Computed values

r2SCAN run on Cs2CaTe2 (Ibam) finished: compression modulus = 14 GPa
r2SCAN run on Mn4Ni3Ga (P4/mmm) finished: mass per unit volume = 7.47 g/cm^3, E_hull (compound itself excluded from the hull) = 30 meV atom⁻¹, cohesive energy per atom = 3.98 eV atom⁻¹, total DOS at the Fermi energy = 0.56 per eV per atom
r²SCAN+U run on Cu2 O5 W1 (C2/m, #12) finished: spin-spiral energy gain over the lowest collinear state = 0.0 meV per magnetic atom, spin rotation per unit length along the spiral propagation direction = 0 ° per nm, angle away from parallel or antiparallel alignment for the spiral's nearest rotating spins = 0.00 °, fraction of the spin-twist energy cost canceled by competing exchange interactions = 0.00 %
r²SCAN+rVV10 run on Au6 Sb1 (R-3, #148), ISPIN = 1 finished: formation energy = 0.07 eV atom⁻¹
r2SCAN run on B1 Ga1 O5 Si1 (P2_1/c, #14) finished: formation energy = -2.52 eV atom⁻¹
DD-r²SCANH run on Al2 Mg1 O4 (I-42m, #121) finished: calculated VBM–CBM gap = 8.02 eV
r²SCAN+rVV10 run on Mg3 O2 Se1 (I4/mmm, #139) finished: formation energy = -2.42 eV atom⁻¹
r²SCAN+rVV10 run on Y2VTe5 (C2/m) finished: formation energy = -1.07 eV atom⁻¹
r²SCAN+rVV10 run on Y3S5 (P63/mmc) finished: mass per unit volume = 3.48 g/cm^3, E_hull (compound itself excluded from the hull) = 302 meV atom⁻¹, cohesive energy per atom = 5.53 eV atom⁻¹, total DOS at the Fermi energy = 0.72 per eV per atom
r²SCANh run on MnCoAs (F-43m) finished: mass per unit volume = 6.67 g/cm^3
r²SCAN+rVV10 run on Be3 Hg1 O4 (Pca2_1, #29) finished: formation energy = -2.29 eV atom⁻¹
r2SCAN run on B1 BeO finished: net spin moment = 0.00 μB per atom